First-principles data

rhombohedral AlF3(0001) with a hexagonal MoTe2(0001) overlayer
functional: r2SCAN+rVV10
W_sep: 0.17 J/m²
minimum interfacial distance: 3.15 Å
interface dipole potential: -0.14 eV

PtSi(110) film on Si(111) substrate, Y on the Pt site at the interface, 1.3·10¹⁴ at./cm²
functional: HSE06 hybrid DFT
remark: another sort of site lies lower; a lone dopant may differ; an idealized interface; the same calculation in r2SCAN failed its lab check
dopant energy at the interface relative to that in bulk PtSi: -1.87 eV
ΔΦBn (doped − undoped): -0.16 eV

HfO2 with a Sb3Sc overlayer
functional: r2SCAN meta-GGA
remark: a learned potential made the glass; this method failed a lab check: effective work function on HfO₂
metal gate effective work function: 3.724 eV

K(110) on TaSi2(10−11) (C40 structure)
functional: r2SCAN+rVV10
W_sep: 1.09 J/m²
Wad (capped at 2γ_metal): 0.26 J/m²
contact angle (CA): 0 deg
equilibrium interfacial distance d0: 2.12 Å

tetragonal InGaAs2(100) [zincblende (110)] with a monoclinic As2Te3(201) overlayer
functional: r2SCAN+rVV10
W_sep: 0.31 J/m²
minimum interfacial distance: 3.04 Å
interface dipole potential: -0.36 eV

MgTe0.375Se0.625–MgS0.25Se0.3125Te0.4375 heterointerface grown on GaSb(001)
functional: HSE06 + spin-orbit coupling
conduction band offset (MgS0.25Se0.3125Te0.4375 relative to MgTe0.375Se0.625): 0.062 eV
valence band offset (MgTe0.375Se0.625 relative to MgS0.25Se0.3125Te0.4375): -0.004 eV
calculated band gap of MgTe0.375Se0.625: 2.824 eV
calculated band gap of MgS0.25Se0.3125Te0.4375: 2.883 eV

HfO2 with a largely disordered CaZr overlayer, interfacial oxygen 4.5 nm⁻²
functional: r2SCAN meta-GGA
remark: a learned potential made the glass; this method failed its lab check
metal gate effective work function: 3.299 eV

cubic CdTe(100) with an orthorhombic V3B4(110) overlayer
functional: r2SCAN+rVV10
remark: this method failed a lab check: work of separation
W_sep: 1.24 J/m²